{"formula": "amorphous oxide with a metal composition of In:Ga:Zn = 2:2:1", "case": "O atom (bonded to 3 In; 2.03 Å from the defect) at interstitial H (charge +1; as a hydroxyl; nearest metals Zn at 2.4 Å, Zn at 2.6 Å, In at 2.7 Å, In at 2.7 Å and In at 2.8 Å)", "xc": "DFT-r2SCAN", "remark": "not checked against measurements; a learned potential made the glass; without the cell's charged background, about 0.2 eV higher per unit of positive charge; with the core hole its sign may differ", "initial-state chemical shift of the O 1s binding energy from its mean in the defect-free film [eV]": -0.22, "initial-state ΔBE(O 1s) vs. the same atom without the defect [eV]": -0.01}
{"formula": "hydroxylated monoclinic ZrO2(-111) surface (4.5 bridging OH/nm²)", "case": "C atom (in C6H18HfN3; bonded to 3 H and N; one of 6 alike) of the adsorbed product of the step O-H* + Hf(NMe2)4 → O-Hf(NMe2)3* + HNMe2, θ = 0.75 nm⁻²", "xc": "HSE06 ΔSCF on r2SCAN+rVV10 geometries", "remark": "not checked against measurements; the product may have lower forms", "C 1s core-level shift with respect to C bound to 3 H and N in gas-phase Hf(NMe2)4 [eV]": -0.90}
{"formula": "V_O defect in amorphous In-Ga-Zn oxide, In/Ga/Zn = 5/1/3", "case": "168-atom model no. 5", "xc": "HSE06 (relaxed in HSE06) + transition-state theory with r2SCAN prefactors", "remark": "a learned potential made the glass; not checked against measurements", "activation energy Ea for diffusion of the defect with charge +2 between 100 and 400 °C [eV]": 1.44, "log D0 (base 10, D0 in cm²/s) from the Arrhenius relation D = D0 exp(-Ea/kT), q = +2, 100 to 400 °C": -0.9}
{"formula": "a-HfO2 between platinum (111) contacts", "case": "Pt atom (bonded to 9 Pt at 2.72 to 2.85 Å; in the electrode's outer plane) in a stack", "xc": "PBEsol ΔSCF on r2SCAN geometries", "remark": "atoms' shifts narrowly missed their lab check; one small model of the interface; the stack has a lower, rebuilt form", "Pt 4f CLS vs. mean BE inside the electrode [eV]": -0.23, "initial-state contribution to the Pt 4f core-level shift relative to the mean line inside the electrode [eV]": -0.32, "Pt 4f final-state shift (screening part only) relative to the electrode-interior mean [eV]": 0.09}
{"formula": "amorphous SiO2 with 4.1 Si-CH3 per nm²", "case": "surface O atom (bonded to Si, and to Al of the adsorbate; 0.5 Å below the adsorbate-free surface's top heavy atom) beside reacted AlEt3 (split into C4H10Al (on O) and C2H5 (on Si)), coverage 0.69 per nm²", "xc": "HSE06 ΔSCF on r2SCAN+rVV10 geometries", "remark": "its lab check passed, but had no case like this; one small patch, and a learned potential made the glass; other products may be lower", "O 1s XPS peak position on a binding-energy scale zeroed at the adsorbate-free surface's vacuum level and calibrated with one measured line [eV]": 536.28, "binding energy offset of the oxygen 1s photoemission peak from the substrate's own peak [eV]": -1.00}
{"formula": "MgO", "sg": "Fm-3m", "case": "Ag on Mg's site, in its lowest form at each charge", "xc": "DD-r2SCAN", "remark": "the supercell may bias an open shell's anisotropy; not checked against measurements", "one third of the trace of the isotropic elastic dipole tensor, Tr(P)/3, in the +1 charge state with the Fermi energy at the valence-band edge (positive if the defect expands the lattice) [eV]": 6.0}
{"formula": "Si(100)-(2×1), with one H on each dimer atom", "case": "reaction MoO2Cl2 → MoO2Cl* + Cl* (opening one of the surface's Si-Si bonds), 1.18 nm² cell", "xc": "HSE06-D3(BJ)//r2SCAN+rVV10", "remark": "not checked against measurements; other bonds change too", "reaction energy to the adsorbed products, relative to the separated reactants [eV]": -0.30}
{"formula": "nickel monosilicide (NiSi)", "sg": "Pnma, no. 62", "case": "freestanding [001]-oriented nanowire, 1.26 nm in diameter,, 58-atom Ni29Si29 repeat unit", "xc": "DFT-r2SCAN", "remark": "partly reconstructed from the ideal cut", "Fermi-level DOS per atom [states/(eV atom)]": 0.364}
{"formula": "a-Ga-Zn-O (cation ratio Ga:Zn = 2:1)", "case": "Zn atom (bonded to 4 O; 2.88 Å from the defect) at interstitial H (charge +1; as a hydroxyl; nearest metals Zn at 2.2 Å, Zn at 2.4 Å, Zn at 2.5 Å, Ga at 2.7 Å and Zn at 2.9 Å)", "xc": "DFT-r2SCAN", "remark": "such values missed their lab check; a learned potential made the glass; the sign means little, as η is near 1", "nuclear quadrupole coupling constant C_Q of ⁶⁷Zn [MHz]": 12.8, "η (EFG)": 0.95}
{"formula": "the reaction SiH3SiH2SiH2* → SiH3SiH2* + SiH2* on Sc/Si-terminated ScSi(010) (axes c < a < b)", "xc": "RPBE//rev-vdW-DF2", "remark": "not checked against measurements; the program warned about an electronic state", "ΔEr (each adsorbed species calculated separately) [eV]": -0.30}
{"formula": "a regular Al-O bond near the interface of amorphous Al2O3 on bixbyite In2O3(001)", "case": "2.0 Å into the amorphous Al2O3 from interface 2, total charge 0, reaction: Al-O + H2 → Al-H + H-O", "xc": "RPBE + transition-state theory with a kT/h prefactor", "remark": "one path at one site in one model; may include a change elsewhere in the stack; an end point may not be fully relaxed; the path dips below its start; not checked against measurements", "log10 of the ZPE-corrected forward rate constant in s⁻¹ at 125 °C": 11.0, "log10 of the ZPE-corrected forward rate constant in s⁻¹ at 400 °C": 12.0}
{"formula": "magnesium–hafnium pair on the aluminum sublattice at the 180-degree (11-20) domain wall in wurtzite-type AlN", "case": "armchair inversion domain boundary, charge state 0, defect pair at (0.333, 0.667, 0) and (-0.667, -0.333, 0) in the nonpolar parent cell, wall area 107 Å² per pair", "xc": "r2SCAN+rVV10", "shortest bond length of Hf in the energetically favoured domain [Å]": 1.97, "Bader charge on Hf in the energetically favored domain [e]": 2.32}
{"formula": "gas-phase atomization of XeF to Xe + F", "xc": "B2GP-PLYP-D3(BJ)//ωB97X-D3(BJ)", "remark": "not checked against measurements", "bond dissociation energy at 0 K [eV]": 0.12}
{"formula": "elementary step RhCl(CO)2* → RhCl(CO)* + CO* on Rh(111) in the presence of 7.9 preadsorbed CO per nm²", "case": "in-plane cell area 1.01 nm²", "xc": "RPBE//rev-vdW-DF2", "remark": "an adsorbed state may be short-lived", "intrinsic activation energy of the surface step, from the adsorbed reactant [eV]": 0.36}
{"formula": "a free-standing (110) film of 3 cation layers cut from α-PbO2-type (Pbcn) GeO2", "case": "indexed on a 4.3 × 5.3 × 4.8 Å cell, bare", "xc": "r2SCAN+rVV10", "remark": "not checked against measurements", "mean Bader charge of the cations in cation layer 1, counted inward from the surface and averaged over the two faces [e]": 2.52, "mean Bader charge of the cations in cation layer 2, counted inward from the surface and averaged over the two faces [e]": 2.59}
{"formula": "hydrogenated amorphous silicon carbide (a-SiC:H, 42 at.% H, Si40C44H60 cell)", "case": "reaction Si-C + HF → Si-F + H-C of one molecule with one Si-C bond, at a representative 1.95 Å Si–C bond, with the attacked Si coordinated by 1 H and 3 C, and the leaving C by 4 Si at 108°, 109° and 110° to that bond", "xc": "r2SCAN+rVV10", "remark": "the glass is a bond-switching model", "ZPE correction to the energy of the reactant complex (relative to the isolated molecule and pristine glass) [eV]": 0.05, "ZPE correction to ΔE_rxn (relative to the separated gas molecule and glass) [eV]": 0.12}
{"formula": "thiophene adsorbed on fluorinated α-Al2O3(0001), with 15.3 bridging F per nm²", "case": "coverage 0.73 per nm², intact", "xc": "HSE06-D3//r2SCAN+rVV10", "remark": "not checked against measurements", "E_slab+ads − E_slab − E_ads,free [eV]": -0.43}
{"formula": "a-Ga-Zn-O (cation ratio Ga:Zn = 1:1)", "case": "Ga atom (neighbours O at 1.85, 1.87, 1.96 and 2.24 Å; nearest metal Ga at 2.89 Å; 1.81 Å from the defect) with the most spin in its sphere at an O vacancy (charge +1; the missing O was bonded to 2 Ga and 1 Zn; nearest metals Ga at 1.8 Å, Ga at 1.9 Å, Zn at 2.6 Å, Ga at 3.5 Å and Ga at 3.8 Å)", "xc": "DFT-r2SCAN", "remark": "a learned potential made the glass; this form is never the stable one in HSE06", "s contribution to the local spin moment in the PAW sphere [electrons]": 0.066, "p-orbital spin population in the atom's PAW sphere [electrons]": 0.082, "d-orbital spin population in the atom's PAW sphere [electrons]": 0.008}
{"formula": "dissociation step SiN(a) → N(a) + Si(a) on a C54-type TiSi2(111) slab terminated by Si", "xc": "harmonic transition-state theory on RPBE//rev-vdW-DF2", "remark": "the surface itself rearranges", "log10(k_rev/s⁻¹) at 300 °C, per site at unit coverages": 7.5}
{"formula": "the gas-phase reaction Ru(iPr-amd)3 + H2O → Ru(OH)(iPr-amd)2 + HiPr-amd", "case": "iPr-amd: N,N'-diisopropylacetamidinato", "xc": "transition-state theory on ωB97M-V//PBE0-D3(BJ)", "remark": "not checked against measurements; the saddle lies below the separated products; the barrier from the reactants' complex may be much higher", "log10(k′/s⁻¹), with k′ the pseudo-first-order rate constant at 100 Pa co-reactant and 200 °C": -5.4, "log10(k′/s⁻¹), with k′ the pseudo-first-order rate constant at 100 Pa co-reactant and 300 °C": -4.1, "log10(k′/s⁻¹), with k′ the pseudo-first-order rate constant at 100 Pa co-reactant and 400 °C": -3.2}
{"formula": "a-In-Zn-O (cation ratio In:Zn = 2:1)", "case": "O atom (of a hydroxyl; neighbours In at 2.19 Å (which has 7 O), In at 2.29 Å (4 O), In at 2.43 Å (5 O); H at 1.000 Å; 1.0 Å from the defect) at interstitial H (charge -1; as a hydroxyl; nearest metals In at 2.5 Å, Zn at 2.6 Å, In at 2.7 Å, In at 2.9 Å and In at 2.9 Å)", "xc": "LAK on r2SCAN geometries", "remark": "such values missed their lab check; a learned potential made the glass; it may ionize in a larger cell; metals trap two of the electrons, and in HSE06 such forms are almost never as stable as charge +1; includes a lasting rearrangement of the glass", "C_Q (e²qQ/h) of ¹⁷O [MHz]": -4.90, "η (EFG)": 0.23}
{"formula": "CH2C(CH)CH2 transfer from adsorbed Ru(CH2C(CH)CH2)(CO)3 to the Al-terminated RuAl(100) surface to leave adsorbed Ru(CO)3", "xc": "harmonic transition-state theory on RPBE//rev-vdW-DF2", "decadic logarithm of the forward rate coefficient in s⁻¹ at 200 °C": 9.9, "decadic logarithm of the forward rate coefficient in s⁻¹ at 300 °C": 10.6, "decadic logarithm of the forward rate coefficient in s⁻¹ at 400 °C": 11.0, "log10(k_rev/s⁻¹) at 300 °C, per site at unit coverages": 1.1}
{"formula": "reaction chain-C6* → 2 CCC* on Ru/Si-terminated CsCl-type RuSi(110)", "case": "chain-C6: a chain of bare carbon atoms", "xc": "rev-vdW-DF2", "remark": "this method missed its lab check", "intrinsic activation energy of the surface step, from the adsorbed reactant [eV]": 1.69}
{"formula": "reduced-density amorphous InGaZnO4 (ρ = 5.53 g cm⁻³)", "case": "Zn atom (bonded to 5 O at 1.91 to 2.41 Å), quenched, defect-free, sample ID 1", "xc": "DFT-r2SCAN", "remark": "such values missed their lab check; a learned potential made the glass", "nuclear quadrupole coupling constant C_Q of ⁶⁷Zn [MHz]": -18.8, "η (EFG)": 0.63}
{"formula": "gas-phase electron-impact dissociative ionization e + SiF3(NiPr2) → SiF2(NiPr2)⁺ + F + 2e", "xc": "B2GP-PLYP-D3(BJ)//ωB97X-D3(BJ)", "remark": "not checked against measurements", "thermochemical reaction threshold ΔE(0 K) [eV]": 13.71}
{"formula": "3C-gallium monophosphide", "case": "nearest-neighbor O_P–v_Ga pair, charge-state-specific ground-state geometry", "xc": "DFT-r2SCAN", "remark": "not checked against measurements", "relaxation volume (charge state -2, electron reservoir at the VBM) [Å^3]": -24.4, "relaxation volume ΔV_rel of the -2 charge state, Fermi energy at the conduction band edge [Å^3]": -18.3, "strain derivative of the defect formation energy, dE_f/dε, for biaxial tension in the (001) plane, q = -2, EF at the VBM [meV/%]": 154, "lowest slope of formation energy vs. tensile strain among defect orientations, uniaxial stress along [110], charge -2, Fermi level at the valence band maximum [meV/%]": 50, "formation energy change per unit tensile strain under [110] uniaxial stress, highest value over orientations, q = -2, EF at the valence band maximum [meV/%]": 100}
{"formula": "wurtzite AlN with Ca on 4.17% of the cation sites and V on 2.08% of the cation sites", "case": "stress-free, one quasi-random Al45Ca2VN48 cell, single domain", "xc": "DFT-HSE06", "remark": "not checked against measurements", "elastic constant C11 [GPa]": 374, "elastic constant C12 [GPa]": 138, "elastic constant C13 [GPa]": 114, "elastic constant C33 [GPa]": 342, "elastic constant C44 [GPa]": 112}
{"formula": "reaction Ru(cyclo[C(C(CH3)2)CHCHC(CH3)CHCH])* → Ru* + cyclo[C(C(CH3)2)CHCHC(CH3)CHCH]* on Ru(0001)", "xc": "harmonic transition-state theory on optB88-vdW//rev-vdW-DF2", "remark": "the same calculation in rev-vdW-DF2 missed its lab check on barriers; the barrier may be too low, as DFT didn't follow the whole path", "decadic logarithm of the forward rate coefficient in s⁻¹ at 200 °C": 7.7, "decadic logarithm of the forward rate coefficient in s⁻¹ at 300 °C": 8.4, "decadic logarithm of the forward rate coefficient in s⁻¹ at 400 °C": 8.9, "log10(k_rev/s⁻¹) at 300 °C, per site at unit coverages": 5.0}
{"formula": "rutile cell of 16 TiO2 formula units in which 1 Ba and 2 Ta occupy Ti sites", "case": "stress-free P1 cell, most stable atomic arrangement found, axes from the ideal rutile unit cell (a ≤ b)", "xc": "DFT-PBEsol", "remark": "not checked against measurements; the rutile cell is partly reconstructed; the rutile cell can't hold a distortion that may lower it", "length of lattice vector a [Å]": 4.690, "b lattice parameter [Å]": 4.710, "c [Å]": 3.037, "formula-unit volume [Å^3]": 33.50, "max(abs(α − 90°), abs(β − 90°), abs(γ − 90°)) [degrees]": 2.5}
{"formula": "Al(CH2CHCH2)Cl2* → Al(CH2CHCH2)Cl* + Cl* on Al/Ni-terminated NiAl(110)", "xc": "r2SCAN+rVV10//rev-vdW-DF2", "remark": "the same calculation in rev-vdW-DF2 missed its lab check", "intrinsic activation energy of the surface step, from the adsorbed reactant [eV]": 0.38, "ETS relative to the gas-phase reactant [eV]": -1.70}
{"formula": "β-carborundum", "case": "diffusion of interstitial Li, path: the lowest for long-range travel, charge +1", "xc": "DFT-r2SCAN", "remark": "not checked against measurements", "lowest principal value of the elastic dipole difference, saddle point minus orientation-averaged ground state (positive = expansive) [eV]": -4.1, "middle eigenvalue of ΔP = P_saddle − ⟨P_ground state⟩, with ⟨ ⟩ the average over orientations (positive for lattice expansion) [eV]": 5.5, "largest principal value of the saddle-point elastic dipole tensor relative to the orientationally averaged ground-state dipole tensor (positive for lattice expansion) [eV]": 5.5}
{"formula": "pristine Cu(111)", "case": "C atom (bonded to H and 2 C; one of 2 alike) of intact adsorbed thiophene, θ = 1.14 nm⁻²", "xc": "r2SCAN ΔSCF on r2SCAN+rVV10 geometries", "remark": "its lab check passed, but had no case like this", "C 1s core-electron binding energy (CEBE) from EF on a scale anchored to one measured line [eV]": 284.68}